[GGA-PBE] GaScYN3 (P3m1, #156): formation enthalpy = -1.1 eV atom⁻¹
[rev-vdW-DF2] GaTe (F-43m, #216): formation enthalpy = 0.0 eV atom⁻¹ [measured: GaTe (C2/m): formation enthalpy = -78 kJ/mol, or -0.40421 eV/atom (298 K, calorimetry)]
[GGA-PBEsol] Ga3NPAs (P3m1): formation enthalpy = -0.2 eV atom⁻¹
[r²SCAN] V3TiO8 (P2/m, #10): formation enthalpy = -2.8 eV atom⁻¹
[r²SCAN] In5PAs4 (Cm, #8): formation enthalpy = -0.4 eV atom⁻¹
[MACE-MPA-0 (machine-learned potential)] Zn2SeTe (R3m, #160): formation enthalpy = -0.6 eV atom⁻¹
[GGA-PBE] HfTiO2 (R-3m) (remark: doubtful: it includes the strain energy of another functional's geometry): formation enthalpy = -2.2 eV atom⁻¹
[PBE+D3(BJ)] Al2AsSbO8 (P222, #16): formation enthalpy = -1.6 eV atom⁻¹
[GGA-PBE] In2NP (R3m, #160): formation enthalpy = 0.1 eV atom⁻¹
[MS2] Sn3Ge2Si (P3m1, #156) (remark: doubtful: it includes the strain energy of another functional's geometry): formation enthalpy = 0.1 eV atom⁻¹
[GGA-PBEsol] SnNiCu (I4/mmm, #139): formation enthalpy = -0.1 eV atom⁻¹
[RPBE+D3] BiLiCd (P4/nmm, #129): formation enthalpy = -0.3 eV atom⁻¹